Computed values

Ca2Ni3O8 (space group C2/m, no. 12) was studied in HSE06 hybrid DFT, where its computed bandgap energy equals 2.47 eV.